According to DD-r²SCANH, trigonal Sr2SeI2 (P-3m1) has a strong-absorption edge at α = 10 × 10⁴ cm⁻¹ of 5.428 eV, a R at 589 nm of 10.12 %, a refractive index at 589 nm of 1.933, a k (589 nm) of 0.000, a refractive index at 193 nm of 2.380 and a k (193 nm) of 0.661.

According to GGA-PBEsol, orthorhombic LuSc3In2F14 (Imm2) has a strong-absorption edge at α = 10 × 10⁴ cm⁻¹ of 4.435 eV, a R at 589 nm of 8.075 %, a refractive index at 589 nm of 1.794, a k (589 nm) of 0.000, a refractive index at 193 nm of 1.639 and a k (193 nm) of 0.310.